Calculated properties

Task: estimate the r2SCAN result for the (11-21) surface of Ti4Sn5O18 (P321).
Answer: surface energy per unit area 1.24 J/m^2

Task: estimate the r2SCAN result for the (0001) surface of Ca3Cu2Zn2P4 (P-3m1).
Answer: surface energy per unit area 0.58 J/m^2

Task: estimate the r2SCAN+rVV10 result for the (01-18) surface of Ba4AgHgSnSb (R3m) (remark: may be polar).
Answer: surface energy per unit area 0.63 J/m^2

Task: estimate the r2SCAN result for the (11-20) surface of Si5C6 (R-3c).
Answer: surface energy per unit area 2.69 J/m^2

Task: estimate the r2SCAN+rVV10 result for an OsAsSe(100) slab (P2₁/c, No. 14).
Answer: surface energy per unit area 1.21 J/m^2

Task: estimate the r2SCAN result for a PbRe₄O₁₂(310) slab (Im-3m, No. 229) (alternative termination).
Answer: surface energy per unit area 1.06 J/m^2

Task: estimate the r2SCAN+rVV10 result for an InSnS₂(101) slab (P4/mmm, No. 123) (remark: perhaps lowered by a distortion).
Answer: surface energy per unit area 0.25 J/m^2

Task: estimate the r2SCAN result for a Ca₂TiO₄(101) slab (I4/mmm, No. 139) (remark: perhaps lowered by a distortion).
Answer: surface energy per unit area 0.97 J/m^2

Task: estimate the r2SCAN result for the (11-1) surface of Sr2MgTeO6 (C2/m).
Answer: surface energy per unit area 1.44 J/m^2

Q: What does r2SCAN+rVV10 give for a WMoTe₂Se₂(10-15) slab (P-6m2, No. 187) (remark: may be polar)?
A: The surface energy per unit area is 0.89 J/m^2.

Task: estimate the r2SCAN result for a BaSr₃Sc₂Ta₂O₁₂(110) slab (Pn-3, No. 201).
Answer: surface energy per unit area 1.44 J/m^2

Task: estimate the r2SCAN result for a HfPdGe(210) slab (F-43m, No. 216) (remark: may be polar).
Answer: surface energy per unit area 2.06 J/m^2

Q: What does r2SCAN give for a Pt₂Ga₂O₇(10-1) slab (C2/m, No. 12)?
A: The surface energy per unit area is 1.06 J/m^2.

Q: What does r2SCAN+rVV10 give for a Li₂₄B₃As₃(PO₄)₈(0001) slab (P321, No. 150)?
A: The surface energy per unit area is 0.11 J/m^2.

Q: What does r2SCAN+rVV10 give for the (001) surface of NaAcS2 (I41/amd)?
A: The surface energy per unit area is 0.54 J/m^2.

Task: estimate the r2SCAN result for a CsB₂AsO₆(010) slab (Pna2₁, No. 33).
Answer: surface energy per unit area 0.30 J/m^2

Task: estimate the r2SCAN result for a LiMgTi₂TaC₂O₃(01-14) slab (P3m1, No. 156).
Answer: surface energy per unit area 1.31 J/m^2

Q: What does r2SCAN+rVV10 give for the (10-14) surface of NaScS2 (R-3m)?
A: The surface energy per unit area is 0.60 J/m^2.

Task: estimate the r2SCAN result for a CaInO₂(01-15) slab (R-3m, No. 166) (remark: perhaps lowered by a distortion).
Answer: surface energy per unit area 0.04 J/m^2

Q: What does r2SCAN+rVV10 give for a TlHg₃Cd₃GeAs₃Se₁₂(02-21) slab (R3, No. 146)?
A: The surface energy per unit area is 0.45 J/m^2.

Q: What does r2SCAN give for the (510) surface of SnGe2N2 (Cmc21)?
A: The surface energy per unit area is 1.13 J/m^2.

Q: What does r2SCAN give for a Pd₂Cu₁₁Zn₇(001) slab (I4/mmm, No. 139)?
A: The surface energy per unit area is 1.33 J/m^2.

Task: estimate the r2SCAN result for a Bi₁₂GeO₂₀(001) slab (I-4, No. 82).
Answer: surface energy per unit area 0.50 J/m^2

Q: What does r2SCAN give for a GeO₂(011) slab (Pmn2₁, No. 31) (remark: may be polar)?
A: The surface energy per unit area is 1.29 J/m^2.